Simulation summary

When CrVO4-type TlPO4 is calculated with HSE06, the ΔEf is -1.66 eV/atom.
We ran r²SCAN+U+rVV10 on Na3TiCl6 (P2_1/c) and found that its ΔEf is -2.01 eV/atom.
We ran r2SCAN on NaSi2N3 (Cmc2_1) and found that its ΔEf is -1.22 eV/atom.
We ran r²SCAN+rVV10 on K4Zr3Sn2S10 (C2) and found that its ΔEf is -1.50 eV/atom.
When BaCo2S2 (I4/mmm) is calculated with r2SCAN, the ΔEf is -0.96 eV/atom.
We ran r2SCAN on U2Cu3Al (P6_3/mmc) (without spin polarization) and found that its ΔEf is 0.02 eV/atom.
We ran r2SCAN on NaCoS2 (R-3m) and found that its ΔEf is -0.83 eV/atom.
When Os2MnSb (Fm-3m) is calculated with r2SCAN, the ΔEf is 0.20 eV/atom.